{"formula": "shorted metal-ferroelectric-metal structure of Pca2_1 Hf0.5Zr0.5O2(001) with N-terminated WN(0001) as top and bottom electrodes", "case": "8 cation planes thick, ordered alloy, NiAs-type WN strained to fit the film, abrupt single-domain model, polarization counted from cubic fluorite, at the interface that the polarization points toward", "xc": "r2SCAN+rVV10", "remark": "not checked against measurements; the electrode is strained by up to 7.2%; the relaxation didn't fully converge; an electrode reconstructed; the film reconstructed here", "areal density of O(film)–W(electrode) contacts [per nm²]": 3.8, "minimum distance between O in the film and W in the electrode [Å]": 1.97, "avg. contact length, film O to electrode W [Å]": 1.97, "areal density of Hf(film)–N(electrode) contacts [per nm²]": 3.8, "minimum distance between Hf in the film and N in the electrode [Å]": 2.18, "avg. contact length, film Hf to electrode N [Å]": 2.18}
{"formula": "OH-terminated anatase TiO2(001) with 4.7 terminal OH groups per nm²", "case": "reaction O-H* + Hf(NMe2)4 → O-Hf(NMe2)3* + HNMe2 (first ligand exchange), 1.28 nm² cell", "xc": "HSE06-D3(BJ)//r2SCAN+rVV10", "remark": "not checked against measurements; charge probably enters the slab's conduction band, so it's sensitive to the k-mesh and method", "best-site reaction energy including product desorption, from separated reactants to separated products (best of the sites found) [eV]": -1.96}
{"formula": "monoclinic ZrO2", "sg": "P2_1/c", "case": "Li_{Zr}, in its lowest form at each charge", "xc": "r2SCAN", "remark": "a doubtful state; the supercell may bias an open shell's anisotropy; not checked against measurements", "slope of the defect formation energy versus biaxial strain in the (001) plane (tensile positive) for charge state 0 [meV/%]": -13, "formation energy change per unit tensile strain under [100] uniaxial stress, defect charge 0 [meV/%]": -77}
{"formula": "gas-phase reaction Zr(NMe2)3(OtBu) → Zr(NMe2)3 + OtBu", "xc": "ωB97M(2)//PBE0-D3(BJ)", "remark": "not checked against measurements", "bond dissociation enthalpy (BDE) at 298 K [kJ/mol]": 498.8}
{"formula": "decomposition of the PF adsorbate to F and P adatoms on silicon-terminated tetragonal MoSi2(112)", "xc": "harmonic transition-state theory on RPBE//rev-vdW-DF2", "log10 k_fwd (s⁻¹) at 200 °C": 8.2, "log10 k_fwd (s⁻¹) at 300 °C": 9.0, "log10 k_fwd (s⁻¹) at 400 °C": 9.6}
{"formula": "amorphous In-Ga-Zn oxide (In:Ga:Zn = 2:2:1)", "case": "O atom (bonded to 2 In, 1 Ga and 1 Zn at 1.88 to 2.33 Å), defect-free, quenched sample 3", "xc": "r2SCAN", "remark": "such values missed their lab check; a learned potential made the glass; the sign means little, as η is near 1", "¹⁷O NMR quadrupolar coupling parameter C_Q [MHz]": 1.93, "EFG asymmetry parameter η": 0.96}
{"formula": "gaseous TiCl(NMe2)", "case": "name: chloro(dimethylamido)titanium", "xc": "ωB97M-V//ωB97X-D3(BJ)", "remark": "a ground state's spin is unsure", "Ti 4s weight in the excess-electron MO of the relaxed anion [%]": 56, "Ti 3d weight in the excess-electron MO of the relaxed anion [%]": 33, "proportion of the added electron's orbital lying outside the occupied shells of the free atoms at the optimized anion geometry [%]": 9, "√⟨r²⟩ of the excess-electron orbital at the anion's equilibrium structure [Å]": 2.3}
{"formula": "a-InZnO (In:Zn = 1:1)", "case": "O atom (neighbours Zn at 1.87 Å (which has 4 O), Zn at 2.00 Å (4 O), In at 2.23 Å (5 O), In at 2.40 Å (6 O)), defect-free, quenched sample 1, 1 eV broadening, energy scale calibrated to ZnO's measured peak", "xc": "r2SCAN with a full core hole", "remark": "such values missed their lab check; a learned potential made the glass", "onset energy of the oxygen K-edge NEXAFS spectrum at the 0.25 Mb level [eV]": 531.79, "centroid energy of the O K-edge absorption spectrum between 528 and 548 eV [eV]": 538.52, "O K-edge XANES peak energy (peak 1 of 5) [eV]": 533.2, "O K-edge absorption peak energy (2nd of 5 peaks) [eV]": 534.5, "O K-edge XAS peak energy E_peak (3rd of 5) [eV]": 536.9, "position of the 4th of 5 absorption peaks at the O K edge [eV]": 541.0}
{"formula": "HF on the (0001) surface of ruthenium precovered with 9.8 oxygen atoms per nm²", "case": "1.02 nm² cell", "xc": "r2SCAN+rVV10//rev-vdW-DF2", "remark": "the same calculation in rev-vdW-DF2 missed its lab check on clean surfaces; it binds differently on the clean surface", "ΔE_ads relative to the clean surface (positive = weaker adsorption) [eV]": -0.36}
{"formula": "MoO2Br adsorbed on Mo(110)", "xc": "optB88-vdW//rev-vdW-DF2", "remark": "the same calculation in rev-vdW-DF2 missed its lab check; some starts fell apart, so it may be short-lived", "adsorption energy, with more negative values meaning stronger binding [eV]": -5.59, "energy of formation from Mo(s), HBr(g), H2O(g) and H2(g) [eV]": -4.19}
{"formula": "amorphous Al2O3 surface with an OH density of 7.2 nm⁻²", "case": "reaction O-[C6H15Si]* + MoO2Cl2 → O-MoOCl2(O[C6H15Si])* at a full inhibitor layer of butyl(dimethylamino)dimethylsilane (bound by SiMe2(nBu)(NMe2) + H* → SiC6H15* + C2H7N; 2.7 per nm²), less one molecule per cell,, 1.11 nm² cell", "xc": "HSE06-D3(BJ)//r2SCAN+rVV10", "remark": "not checked against measurements; one patch of a glass that a learned potential made; the reference layer relaxed to a lower form; the slab has a lower form", "energy change of reaction from isolated reactants to adsorbed products [eV]": -1.36}
{"formula": "clean c-TaN(100) with a distorted structure", "case": "surface Ta atom (bonded to 5 N, and to S of the adsorbate; 0.6 Å below the adsorbate-free surface's top heavy atom) beside reacted SF6 (split into F2S (on Ta) and 4 × F (on Ta)), coverage 0.65 per nm²", "xc": "r2SCAN+rVV10", "remark": "the thin slab distorts; the surface is metastable, as it has a lower form; other products may be lower", "minimum Ta–N bond length [Å]": 2.20, "distance from Ta to its farthest bonded N neighbor [Å]": 2.33, "surface–adsorbate Ta–S bond length [Å]": 2.57}
{"formula": "gas-phase dissociative ionization e⁻ + GaMe2(NC4H8) → GaMe2 + NC4H8⁺ (rearranged) + 2 e⁻", "case": "ligand: pyrrolidino", "xc": "ωB97M-V//ωB97X-D3(BJ)", "remark": "not checked against measurements", "thermochemical reaction threshold ΔE(0 K) [eV]": 8.54}
{"formula": "a-InGaZnO (In:Ga:Zn = 1:1:2)", "case": "In atom (bonded to 6 O at 2.13 to 2.23 Å), defect-free, quenched sample 4", "xc": "r2SCAN with semicore states", "remark": "such values missed their lab check, which had only other elements; a learned potential made the glass", "¹¹⁵In quadrupolar coupling constant C_Q [MHz]": -74}
{"formula": "ZnO (hexagonal, P63mc) with 6.25% Ge occupancy on the Zn site (2.6×10²¹ cm⁻³)", "case": "periodic array of neutral dopants, at the undoped r2SCAN lattice, no spin-orbit coupling", "xc": "LAK on r2SCAN geometries", "remark": "not checked against measurements", "calculated host Eg without dopants [eV]": 1.464, "calculated minimum filled-to-empty band gap E_gap of the doped material across the Brillouin-zone sampling points [eV]": 1.296}
{"formula": "Zr", "sg": "P6_3/mmc", "case": "migration of the H interstitial, no tunneling, in the fastest direction, nearly isotropic, under 1 bar of H2, as if the solution stayed dilute and no compound formed", "xc": "r2SCAN+rVV10 + harmonic transition-state theory on rescaled r2SCAN geometries and vibrations", "remark": "the same calculation in r2SCAN missed its lab check on activation energies; beyond the dilute limit, so only a formal value", "log10 permeability in atoms/(m·s) at 100 °C": 20.4, "log10 permeability in atoms/(m·s) at 400 °C": 20.0, "log10 permeability in atoms/(m·s) at 800 °C": 19.8}
{"formula": "helium–fluorine neutral-atom pair in isolation", "case": "lowest electronic state found, relative to the separate atoms", "xc": "scalar-relativistic Hartree-Fock", "remark": "not checked against measurements", "interaction energy at a separation of 0.05 Å [eV]": 3831.4, "interaction energy at a separation of 0.07 Å [eV]": 2470.4, "interaction energy at a separation of 0.1 Å [eV]": 1503.1, "interaction energy at a separation of 0.125 Å [eV]": 1074.9, "interaction energy at a separation of 0.15 Å [eV]": 799.9, "interaction energy at a separation of 0.2 Å [eV]": 474.0}
{"formula": "Al-doped Ge (Fd-3m, 6.8×10²⁰ cm⁻³, 1.56 at.% substitutional Al)", "case": "periodic array of neutral dopants, at the undoped r2SCAN lattice, no spin-orbit coupling, conduction band edge taken at L", "xc": "TASK on r2SCAN geometries", "remark": "not checked against measurements", "ΔEV on doping (host-core aligned) [eV]": 0.078, "unfolded spectral weight of the valence band maximum [%]": 98, "VBM weight on Al [%]": 1.2, "energy shift of the bottom of the conduction band on doping, with the cores of the host atoms lined up [eV]": 0.070, "retained spectral weight at the conduction band minimum (CBM) [%]": 96, "Al character of the CBM [%]": 0.5}
{"formula": "InGaZnO4", "sg": "P2/m", "case": "Sn on In's site next to Zn on Ga's site, with its cations ordered, in its lowest form at each charge", "xc": "DD-r2SCAN", "remark": "not checked against measurements", "charge-state +1 relaxation volume, Fermi level pinned to the valence band edge [Å³]": 4.0, "charge-state +1 relaxation volume, Fermi level pinned to the conduction band edge [Å³]": 7.6}
{"formula": "free-standing (0001) film of 8 cation layers cut from layered hexagonal (P63/mmc) ZnO", "case": "indexed on a 3.4 × 3.4 × 4.4 Å cell, bare", "xc": "r2SCAN+rVV10", "remark": "not checked against measurements; the k-mesh can miss a band edge", "ionisation energy I (mean of top and bottom faces) [eV]": 5.76, "electron affinity referenced to the mean vacuum level of the two surfaces [eV]": 4.19, "calculated bandgap (counting any surface states) [eV]": 1.58}
{"formula": "O-site N dopant in amorphous InGaZnO (In/Ga/Zn = 2/1/3)", "case": "Fermi level at the conduction band minimum, against ½N2 and ½O2", "xc": "HISS", "remark": "a learned potential made the glass; not checked against measurements, and a related check on crystals missed", "standard deviation of the formation energy over sites, charge state +1 [eV]": 0.51, "standard deviation of the formation energy over sites, charge state -1 [eV]": 0.35}
{"formula": "SiOCH(CH2N(CH3)2)(CH3) adsorbed on Ni-terminated δ-Ni2Si(100) (axes b < a < c)", "xc": "rev-vdW-DF2", "d(O–Si) in the adsorbate [Å]": 1.66}
{"formula": "GaAs", "sg": "F-43m", "case": "Mn_Ga at the Ga core of the 90° Shockley partial dislocation, Burgers vector 1/6⟨112⟩, line along ⟨110⟩, glide plane (111), core structure: glide set, with the double-period reconstruction, one defect per 16.0 Å of line", "xc": "HSE06 on r2SCAN geometries", "remark": "the same calculation in r2SCAN missed its lab check in Si; includes the potential of a charged line, which depends on the cell", "defect–dislocation binding energy at midgap EF, q = +1 at the core and q = -1 in the bulk, positive for attraction [eV]": 0.29, "Eb to the dislocation (q = +1, Eb > 0 attractive) [eV]": 1.59, "Eb to the dislocation (q = -1, Eb > 0 attractive) [eV]": 0.19}
{"formula": "hydrogenated amorphous silicon carbonitride (SiCN:H) with 21% H (modelled as Si46N32C26H28)", "case": "one NH3 molecule, at one cell's bottleneck, in a ring of 9 Si, 3 C and 6 N atoms, centred 1.9 Å from the nearest atom of the undisturbed glass, closest contact H to H 1.66 Å", "xc": "r2SCAN on r2SCAN+rVV10 geometries", "remark": "not checked against measurements; the glass is a bond-switching model; for the intact gas, which may also react with the glass", "overall permeation barrier along the optimal minimum-energy path (MEP) through the glass, referenced to the isolated gas species [eV]": 1.53, "activation energy for diffusion, from the most stable site to the top of the easiest path through the glass [eV]": 2.00}